cristobalite-like GeSe2 in I-42d, Cl_i defect | r2SCAN+rVV10 | distance from the Cl atom to its nearest neighbour, Ge (charge +1) 2.23 Å | distance from the Cl atom to its nearest neighbour, Ge (charge -1) 2.34 Å
Mo(110) slab with a p(2×1) array of O adatoms in threefold-coordinated hollows (½ monolayer), surface Mo atom (bonded to H, O and 10 Mo; 1.1 Å below the adsorbate-free surface's top heavy atom) beside reacted HCl (split into Cl (on Mo) and H (on Mo)), adsorbed at an areal density of 0.89/nm² | PBEsol ΔSCF on r2SCAN+rVV10 geometries (remark: other products may be lower) | core-level Mo 3d5/2 binding energy (from the Fermi level, calibrated to one measured line) 228.07 eV | core-level Mo 3d5/2 binding-energy shift (relative to the substrate's own line) 0.17 eV
beta-SiC, P_C defect | HSE06 + a hydrogenic model with r2SCAN's band mass (remark: this method missed its lab check) | transition level above valence band (+1/0) 2.19 eV | transition level below conduction band (+1/0) 0.04 eV [lab value: SiC (4H, P63mc): defect level below the conduction band 93 meV (for P, donor, deeper of two levels); SiC (phase not stated): defect level below the conduction band 60 meV (for P, donor, hexagonal site)]
Al-terminated θ-CuAl2(001) with one Cu atom 1.0 Å below the surface replaced by Ta | rev-vdW-DF2 (remark: this method missed its lab check on pure metals; reference state: a whole plane shifted sideways, so it may depend on the slab's size) | segregation energy (from the like site 3.5 Å deep, negative if this site is favored) -0.74 eV
NiSi in Pnma, F_i defect, ground-state site, F source: HF, by-product: H2 | RPBE on rescaled r2SCAN geometries (remark: not checked against measurements) | solution energy (without zero-point energy) 3.54 eV | solution energy (with zero-point energy from r2SCAN) 3.50 eV
m-phase Hf0.5Zr0.5O2 (P21/c) containing scandium at 3.12% and phosphorus at 3.12% of all cations, unstressed, disorder represented by a single Hf15Zr15ScPO64 quasirandom cell | hybrid DFT (HSE06) (remark: not checked against measurements) | shortest edge of the pseudocubic cell 5.153 Å | middle edge of the pseudocubic cell 5.153 Å | longest edge of the pseudocubic cell 5.332 Å
CH3CHCH2 adsorbed on the Ni (111) facet | rev-vdW-DF2 (remark: this method missed its lab check) | adsorption energy (negative if bound) -1.11 eV | formation energy (against CH4(g) and H2(g)) 1.72 eV
substitutional Cl at the O site in a-InGaZnO with In:Ga:Zn = 1:3:2, originally fourfold-coordinated O site, 1.84 Å to Ga, 1.98 Å to Zn, 2.01 Å to Ga, 2.16 Å to Zn, Fermi level at the bottom of the conduction band, ½Cl2 and ½O2 as references | HISS (remark: a learned potential made the glass; not checked against measurements; one site in one model; the ion has left its site, so it's more like an interstitial near a neutral vacancy) | formation energy (charge -1) 3.54 eV
bare RuAl (110) substrate, N atom (in N2; bonded to N, and to Ru of the surface) of reacted N2O (split into N2 (on Ru) and O (on Al and Ru)), adsorbed at an areal density of 1.00/nm² | r2SCAN ΔSCF on r2SCAN+rVV10 geometries (remark: not checked against measurements; other products may be lower) | core-level N 1s binding-energy shift (relative to N bonded to N in gaseous N2O, after adding the adsorbate-free surface's work function) -3.44 eV | initial-state part of the N 1s shift (relative to N bonded to N in gaseous N2O, after adding the adsorbate-free surface's work function) 0.78 eV | final-state (screening) part of the N 1s shift (relative to N bonded to N in gaseous N2O, after adding the adsorbate-free surface's work function) -4.22 eV
ZrO2 in Pca21, N_O defect, site 4a, local environment Zr: 3, O: 1, mean bond length at the site 2.23 Å | hybrid DFT (HSE06) (remark: a charge may not be stable; not checked against measurements) | emission width at 300 K (electron capture at charge 0) 0.68 eV
Si, V_Si–As_Si, charge 0, spin 1/2, about Cs symmetry, nucleus: Si with 4 Si at 2.34 to 2.38 Å, 5.91 Å from the atom with the most spin, mean of 2 alike | DD-PBE0 on HSE06 geometries | net spin on the atom (in its Voronoi cell) 0.023 electrons
*CH2CO + *O → *CHCO + *OH on Rh(111) | r2SCAN+rVV10//rev-vdW-DF2 (remark: not checked against measurements; the slab's lower magnetic state isn't used) | reaction energy (each species adsorbed separately) 0.15 eV